Computed values

m-hafnia, carbon replacing oxygen adjacent to tantalum replacing hafnium, charge -2, spin 1/2, on the O site with 4 Hf at a mean 2.20 Å, about C1 symmetry, nucleus: Ta with 1 C at 2.03 Å and 6 O at 2.08 to 2.28 Å, part of the defect and with the most spin; DD-PBE0 on HSE06 geometries; net spin on the atom (in its Voronoi cell): 0.599 electrons
4H-silicon carbide, vanadium replacing silicon adjacent to the carbon self-interstitial, 4H polytype, charge +2, spin 1/2, on the quasi-cubic site of Si, about Cs symmetry, nucleus: Si with 4 C at 1.87 to 1.90 Å, 4.09 Å from the atom with the most spin, mean of 2 alike; r2SCAN on HSE06 geometries; net spin on the atom (in its Voronoi cell): 0.013 electrons